DFT results

Si-terminated fluorite CoSi2(111) with 8.2 C atoms per nm², deposited at random and annealed, mean of 2 samples, cut with its top layer 0.77 Å above the next (Co) layer, 147 Å² surface cell by DFT (r2SCAN) → mean Co-C bond length at the interface with the substrate, added-atom bonds only 2.11 Å, mean Si-C bond length at the interface with the substrate, added-atom bonds only 1.87 Å